Computed values

formula, system, method, remark, result
"HCOO* on Cl-precovered Mo(110), 8.9 Cl nm⁻²", cell cross-section 1.12 nm^2, rev-vdW-DF2, "the layer rearranges into a higher form than its reference, and a lower one may exist", shortest bond from adsorbate O to surface Mo 2.15 Å; longest O-C bond length within the adsorbate 1.39 Å; C-H bond length within the adsorbate 1.11 Å
Hf(OEt)4 adsorbed on bare β-Mo2N(001), "molecular adsorption, coverage 0.69 nm⁻²", vdW-DF2, "the surface is metastable, as it has a lower form", shortest bond from adsorbate O to surface Mo 2.22 Å